Computed values

r2SCAN+SOC gives a neutral Cu interstitial in La2Ir4CuGa3 (P-4m2) (30-atom cell) (remark: doubtful: the average over energy may be far from the value at the Fermi level itself, and can even change the other way) a density of states within about 0.4 eV of the Fermi level of 0.413 states/eV per atom.

HSE12s predicts that a neutral V_Al center in AlCa2O4 (I4/mmm, No. 139) (35-atom host supercell) has a density of states within about 0.4 eV of the Fermi level of 0.507 states/eV per atom.

DFT (PBEsol) gives an As_Si center in Cu3Si2Sr (P63/mmc, No. 194) (1 out of 12) a density of states within about 0.4 eV of the Fermi level of 0.373 states/eV per atom.

rev-vdW-DF2 gives a neutral V_Ta center (site 1 of 2) in AlC2Ta2Zr3 (P3m1, No. 156) (32-atom host supercell) a density of states within about 0.4 eV of the Fermi level of 0.595 states/eV per atom.